First-principles data

Within PBEsol, Ba2Tl2O5 (Ima2, #46) (+2.4% (001) biaxial strain, out-of-plane dimension fixed) is found to have a strain energy of 12.39 meV/atom and an average in-plane stress (tensile positive) of 4.326 GPa. Within PBEsol, KTaO3 (Pm-3m) (+1.5% uniaxial strain along [110], other dimensions held) is found to have a strain energy of 2.942 meV/atom and a tension-positive uniaxial stress of 5.277 GPa. Within r2SCAN+rVV10+SOC, Cd3ZnTe4 (Amm2, #38) (uniaxially strained by +3% along [100], zero transverse strain) is found to have a strain energy of 5.992 meV/atom and a tension-positive uniaxial stress of 1.907 GPa. Within r2SCAN+D3(BJ)-ATM+SOC, BiTeF (P3m1, #156) (uniaxial [11-20] strain of +0.8%) is found to have a strain energy of 0.303 meV/atom and a tension-positive uniaxial stress of 0.479 GPa.